HCl adsorbed on Si(100)-(2×1) with one OH and one H per dimer, all OH on the same side of the row, coverage 0.85 per nm², intact by ωB97M-V//r²SCAN+rVV10 (remark: not checked against measurements) => E_slab+ads − E_slab − E_ads,free -0.46 eV
hexafluoroacetylacetone (enol) adsorbed on α-cristobalite SiO2(101) with 4.9 single silanols per nm², coverage 0.61 per nm², intact by RPBE-D3//r²SCAN+rVV10 (remark: the same calculation in r2SCAN+rVV10 missed its lab check) => E_slab+ads − E_slab − E_ads,free -0.47 eV
Ti(C5Me5)(OMe)3 adsorbed on hydroxylated α-Al2O3(0001), with 15.3 bridging OH per nm², coverage 0.73 per nm², intact by ωB97M-V//r²SCAN+rVV10 (remark: not checked against measurements) => E_slab+ads − E_slab − E_ads,free -1.20 eV
tricarbonyl(2,3-dimethylbutadiene)ruthenium adsorbed on bare Mo(110), coverage 0.89 per nm², intact by r²SCAN+rVV10 in VASP (remark: this method missed its lab check; at best metastable, as a reacted form is lower in r2SCAN+rVV10) => E_slab+ads − E_slab − E_ads,free -5.62 eV